Calculated properties

At the HISS level, Mg2Hg4MnZnTe8 [I-42m] shows a total magnetic moment per atom of 0.31 Bohr magnetons per atom.
According to WC, the (100) surface of CrFe5Ni6 [C2/m] (6.1 Å film) (remark: doubtful) has a total magnetic moment per atom of 1.12 Bohr magnetons per atom.
According to r2SCAN+rVV10, Sn6Fe4Mg [I-42m] has a total magnetic moment per atom of 0.77 Bohr magnetons per atom.
According to HSE06, a thin (100)-oriented layer of FeCuSb (~8 Å thick, outermost Cu replaced by Mn) has a total magnetic moment per atom of 1.65 Bohr magnetons per atom.
At the r²SCAN level, a (10-10)-oriented surface of Mn3Sc2Ge [P63/mmc] (slab thickness = 8.5 Å) shows a total magnetic moment per atom of 1.19 Bohr magnetons per atom.
According to BEEF-vdW, NaCl-type BiPu (remark: not the ground state) has a total magnetic moment per atom of 2.54 Bohr magnetons per atom.
At the r²SCAN level, a (10-11)-oriented surface of CoIr [R-3m] (slab thickness = 4.5 Å) shows a total magnetic moment per atom of 1.27 Bohr magnetons per atom.
According to r²SCAN, AgCuPt2Mn4 [C222] (remark: not the ground state) has a total magnetic moment per atom of 2.14 Bohr magnetons per atom.
According to PBEsol+SOC, FeRbCs2F6 [Fm-3m] has a total magnetic moment per atom of 0.50 Bohr magnetons per atom.
According to r²SCAN, a (1 0 1)-oriented surface of AlMn [P4/mmm] (slab thickness = 10.7 Å) has a total magnetic moment per atom of 1.40 Bohr magnetons per atom.
At the HSE06 level, a (10-10)-oriented surface of MnGe [P6/mmm] (slab thickness = 15.9 Å) shows a total magnetic moment per atom of 1.51 Bohr magnetons per atom.
According to HSEsol, a (0 1 0)-oriented surface of Ru2GdB2 [Fddd] (slab thickness = 8.9 Å) has a total magnetic moment per atom of 1.39 Bohr magnetons per atom.